Calculated properties

r2SCAN on r2SCAN+rVV10 geometries predicts that the reaction Nb-O + H2O → Nb-OH + H-O of one molecule with one Nb-O bond in Nb₂O₅ in non-crystalline form (one typical bond, r = 2 Å, θ(Nb–O–Nb) = 163°, nearest neighbors of attacked Nb: 6 O, of leaving O: 2 Nb) (remark: not checked against measurements; a learned potential made the glass; other bonds change too; the search is unsure in glasses with a metal) has a pre-reactive complex energy relative to the separated reactants (free molecule and empty glass) of -0.62 eV.
PBEsol on rescaled r2SCAN geometries predicts that a self-supporting film (orientation (0001), thickness 1.11 nm) of MoP (space group P6̄m2) (7 atomic planes, Mo termination on each side, ordered H adsorption on the top surface at 5.5 atoms nm⁻², [112̄0] transport at 300 K) (remark: not checked against measurements) has a ballistic conductance per unit width at E − E_F = -0.2 eV of 9.42 G₀/nm, a ballistic conductance per unit width at E − E_F = -0.1 eV of 9.77 G₀/nm, a ballistic conductance per unit width at E − E_F = +0.1 eV of 8.42 G₀/nm and a ballistic conductance per unit width at E − E_F = +0.2 eV of 6.98 G₀/nm.
DFT-PBEsol predicts that YSi (space group Cmcm) (remark: not checked against measurements) has a Schottky defect formation energy per formula unit, non-interacting defects of 4.56 eV, an antisite defect pair formation energy in the dilute limit, without binding energy of 7.21 eV, an E_FP(Y) for a non-interacting vacancy and interstitial of 8.43 eV and an E_FP(Si) for a non-interacting vacancy and interstitial of 5.16 eV.
r2SCAN with HSE06 band edges gives Al-site Fe in ordered Sc₀.₁₂₅Al₀.₈₇₅N (space group Cm) (ordered compound, not a random alloy, Wyckoff site 2a, 4 × N at d_avg = 1.91 Å) (remark: this method missed its lab check on levels) a zero-phonon line energy E_ZPL for capture of a hole by the defect with charge -1 of 3.52 eV, a d_FC (hole capture, initial charge state -1) of 0.61 eV, a mean phonon energy ħω for hole capture at q = -1 of 76 meV, a lower limit on the Huang–Rhys factor for hole capture by a center of charge -1 of 8.0, a classical hole capture barrier from the configuration coordinate diagram (initial charge -1) of 3.46 eV and a free-to-bound emission linewidth at 300 K (hole capture in charge state -1) of 0.54 eV.
LAK predicts that O_i in an a-Al₂O₃ stack with TaN(001) electrodes on both sides (N = 8.0×10¹³ cm⁻², inside the electrode at 2.9 Å from interface 1) (remark: one site in one model; the defect moves or rebonds away from this site; includes a wider rearrangement of the stack; another form of the defect shifts it differently; only its sign was checked against measurements) has an electron barrier shift (positive for an increase in effective work function) of 0.32 eV.
LAK on r2SCAN geometries gives an In atom (neighbours O at 2.09, 2.11, 2.13 and 2.13 Å; nearest metal Ga at 3.39 Å; 2.12 Å from the defect) at an O vacancy (charge +1; the missing O was bonded to 3 In; nearest metals In at 2.1 Å, In at 2.1 Å, In at 2.1 Å, Ga at 3.5 Å and In at 3.8 Å) in amorphous mixed oxide of indium, gallium and zinc in the atomic proportions 3:1:1 (remark: a learned potential made the glass; this form is never the stable one in HSE06) a s-like net spin within the atom's PAW radius of 0.016 electrons, a p-orbital spin population in the atom's PAW sphere of 0.017 electrons and a n_d↑ − n_d↓ in the atom's PAW sphere of 0.008 electrons.
CCSD(T)//ωB97X-D3(BJ) predicts that the gas-phase dissociation ZnEt(OMe) → ZnEt + OCH3 (remark: not checked against measurements) has a bond dissociation energy D_0 of 3.83 eV.
transition-state theory on r2SCAN+rVV10 predicts that WF6 adsorbed on a full inhibitor layer of acetic acid (bound by AcOH → C2H3O2* + ½ H2; 5.6 per nm²) on pristine (100) surface of TiN (1.78 nm² periodic slab model) (remark: not checked against measurements; its electronic state is in doubt; the adsorbed precursor is ionized, so this holds only at about one per cell; with estimated vibrations) has an Arrhenius desorption activation energy of the intact molecule at 400 °C of 0.91 eV, a log10 of the prefactor of molecular desorption in s⁻¹ at 400 °C of 15.5, a base-10 logarithm of the rate constant for desorption of the intact molecule in s⁻¹ at 250 °C of 6.7, a base-10 logarithm of the rate constant for desorption of the intact molecule in s⁻¹ at 400 °C of 8.7 and a base-10 logarithm of the rate constant for desorption of the intact molecule in s⁻¹ at 550 °C of 9.9.
ωB97X-D3(BJ) gives gaseous BF3(SMe2)⁻ (doublet, in loosely held pieces, anion of: (dimethyl sulfide)trifluoroboron) a zero-point energy of 2.227 eV.
r2SCAN+rVV10//rev-vdW-DF2 gives adsorbed CH₃CH(CH)CH₃ on Al/Ni-terminated NiAl(110) (remark: the same calculation in rev-vdW-DF2 missed its lab check) a formation energy relative to CH₄(g) and H₂(g) of 3.40 eV.
LAK on r2SCAN geometries predicts that an H atom (of a hydroxyl; nearest O at 1.028 and 1.52 Å; its O has Ga at 1.85 Å (which has 4 O), Ga at 1.88 Å (4 O)) at interstitial H (charge +1; as a hydroxyl; nearest metals Ga at 2.4 Å, Ga at 2.5 Å, Ga at 2.5 Å, Zn at 2.6 Å and Zn at 2.7 Å) in amorphous Ga-Zn-O with Ga:Zn = 1:1 (remark: such values missed their lab check, which had only other elements; a learned potential made the glass) has a ²H quadrupole coupling C_Q (eQV_zz/h) of 0.133 MHz and a η (EFG) of 0.18.
LAK on r2SCAN geometries gives an In atom (neighbours O at 2.16, 2.20, 2.34, 2.44 and 2.47 Å; nearest metal Ga at 3.06 Å; 2.06 Å from the defect) with the most spin in its sphere at an O vacancy (charge +1; the missing O was bonded to 1 In and 3 Zn; nearest metals In at 2.1 Å, Zn at 2.1 Å, Zn at 2.4 Å, Zn at 3.0 Å and Zn at 3.1 Å) in underdense amorphous InGaZnO₄ of density 4.75 g/cm³ (remark: not checked against measurements; a learned potential made the glass; it may ionize in a larger cell; the isotropic part lacks core polarization; this form is never the stable one in HSE06) an a_iso(¹¹⁵In) of 4876 MHz, a smallest-magnitude principal value of the ¹¹⁵In hyperfine tensor of 4819 MHz, an A_mid(¹¹⁵In) (hyperfine principal value of intermediate magnitude) of 4821 MHz and a principal value of A(¹¹⁵In) with the largest magnitude of 4989 MHz.
DFT-r2SCAN gives the (122) twin GB in NiSi (MnP prototype) a shortest nickel-nickel distance of 2.38 Å, a minimum Ni–Si separation of 2.20 Å and a shortest silicon-silicon distance of 2.53 Å.
PW6B95-D3(BJ)//ωB97X-D3(BJ) predicts that the gas-phase reaction Ru(C2H5)Cp(CO)2 + Si(OH)(CH3)(OSiH3)2 → Ru(OSi(CH3)(OSiH3)2)Cp(CO)2 + C2H6 (second reactant: a molecular model of a silanol beside a methyl; surface modeled: a low-k organosilicate) (remark: not checked against measurements) has an enthalpy barrier at 298 K with respect to the free reactants on the singlet potential energy surface of 222.0 kJ mol⁻¹.
TASK on r2SCAN geometries gives InAs:Te (F-43m, N_Te = 5.6×10²⁰ cm⁻³, 3.12% of As sites) (regular array of uncharged dopant atoms, r2SCAN+rVV10-optimized cell of the undoped host, spin-orbit effects omitted) (remark: not checked against measurements; the sampled k-points may miss some valleys) an E_F relative to the CB edge (undoped host, equal number of excess electrons, jellium countercharge) of 1.258 eV.
r2SCAN + a Boltzmann size-effect model predicts that Ni₅Ga₃ (space group Cmmm) ((100) top surface, in-plane current perpendicular to [001], single crystal, fully diffuse surfaces, setting with a < b) (remark: not checked against measurements; its bulk resistivity comes from a calculation that missed its lab check) has a ρ_film (5 nm, 295 K) of 37.4 micro-ohm cm, a ρ_film (10 nm, 295 K) of 27.6 micro-ohm cm and a ρ_film (20 nm, 295 K) of 22.0 micro-ohm cm.